At the r2SCAN level, Ca₆Zn₅Si in Cmmm shows a shear modulus μ of 27.1 GPa, an E-modulus of 66.1 GPa, a ν of 0.22, a density of 3.42 g/cc, an inverse volume compressibility of 39.2 GPa and a universal anisotropic index of 0.80.
At the r2SCAN+rVV10 level, SbN2F5 in Immm shows a shear modulus μ of 10.0 GPa, an E-modulus of 25.1 GPa, a ν of 0.26, a density of 3.12 g/cc, an inverse volume compressibility of 9.6 GPa and a universal anisotropic index of 12.
At the r2SCAN+rVV10 level, TlHgAsS₃ in Cmce shows an E_form of -0.30 eV atom⁻¹.
At the r2SCAN level, Y₃TaO₇ in P1 shows an n-type DOS effective mass of 9.1 mₑ, a conduction band effective density of states Nc at room temperature of 6.8e+20 cm^-3, a ΔE to next CB of 0.15 eV, a hole mass of 4.1 mₑ, a m*_DOS,h of 6.4 mₑ and an effective density of states in the valence band at room temperature of 4.1e+20 cm^-3.
According to r2SCAN, La15MgIn4 in P4/mmm has a magnetic moment of 0.11 μB per atom.
According to r2SCAN, Au3Sn2Si in C2/c has an unscreened plasma frequency of 4.56 eV, a √⟨v_F²⟩ of 7.13 ×10⁵ m/s, a resistivity–mean free path product (ρλ) of 18.5 ×10⁻¹⁶ Ω m², an ωp,min of 4.06 eV, a max. plasma freq. of 4.82 eV and a ρ0λ along the best axis of 16.4 ×10⁻¹⁶ Ω m².
At the r2SCAN level, Cs₄B₉Se₉ in P1̄ shows a r2SCAN band gap before spin-orbit correction of 2.79 eV.
At the r2SCAN+rVV10 level, Al₂Se₂IBr in Cm shows a first-neighbor distance r(Al–Br) of 2.26 Å, a first-neighbor distance r(Al–Se) of 2.44 Å and a first-neighbor distance r(Al–I) of 2.47 Å.
According to r2SCAN, La₃Ti₂O₄N₃ in I4̄m2 has an incompressibility of 185 GPa.
At the r2SCAN+rVV10 level, Y₆SnP₂Te₃ in C2/m shows a CIE 1976 lightness of 62, a colour parameter a* of 3, a CIELAB b* of 0.00 and a C* value in CIELAB color space of 3.
According to r2SCAN, Sm₃Cu₄Ge₄ in Immm has a shear modulus μ of 67.4 GPa, an E-modulus of 166 GPa, a ν of 0.23, a density of 8.27 g/cc, an inverse volume compressibility of 102 GPa and a universal anisotropic index of 0.19.
According to r2SCAN, Mg4Ag2Zn3 in P-3m1 has a shortest Zn–Zn distance of 2.68 Å, a first-neighbor distance r(Ag–Zn) of 2.69 Å, a first-neighbor distance r(Mg–Ag) of 2.79 Å and a first-neighbor distance r(Mg–Zn) of 2.81 Å.